First-principles data

vdW-DF3-opt2 gives TiNbSb (#139) an electronic DOS in a window of about ±0.2 eV centered on the Fermi energy of 0.731 states/eV per atom. PBEsol+D3(BJ) gives SnBi3 (R-3m) an electronic DOS in a window of about ±0.2 eV centered on the Fermi energy of 0.533 states/eV per atom. MS0 gives Sr2PdCu (#160) an electronic DOS in a window of about ±0.2 eV centered on the Fermi energy of 0.655 states/eV per atom and an avg. Fermi velocity v_F of 4.858 10⁵ m/s. optB88-vdW predicts that CrFe2Pd2 (#139) (under an applied pressure of 4.5 GPa) (remark: doubtful) has an electronic DOS in a window of about ±0.2 eV centered on the Fermi energy of 1.164 states/eV per atom, a spin polarisation in the vicinity of the Fermi level of -11.68 % and a maximum spin magnetic moment on a single atom of 2.097 μB.